Computed values

| Formula | System | Functional | Remark | Energy change on segregation from the most stable site in bulk NiAl (negative for binding) [eV] |
|---|---|---|---|---|
| interstitial C at the Σ75 (3 -4 0)/(2 -11 10) 52.2° asymmetric grain boundary in CsCl-type NiAl | site at rank 35 of 108 in descending stability according to a machine-learned interatomic potential, solute atoms per area 0.81 nm⁻² | RPBE | not checked against measurements; may depend on the cell's size | -1.03 |